DFT results

An O atom (bonded to 1 In, 1 Ga and 2 Zn; 3.09 Å from the defect) at an O vacancy holding one H (charge +1; as H on metal; the missing O was bonded to 1 Ga and 3 Zn; nearest metals Ga at 1.8 Å, Zn at 1.9 Å, Zn at 2.9 Å, Zn at 3.1 Å and Ga at 3.3 Å) in InGaZnO4 quenched into the amorphous state at 3 K ps⁻¹ was studied in r²SCAN (remark: not checked against measurements; a learned potential made the glass; includes a lasting rearrangement of the glass; without the cell's charged background, about 0.2 eV higher per unit of positive charge; with the core hole its sign may differ), where its initial-state O 1s binding energy relative to the average for oxygen in the defect-free film equals 0.37 eV and its initial-state O 1s core-level binding energy shift relative to the same atom in the defect-free structure equals -0.15 eV.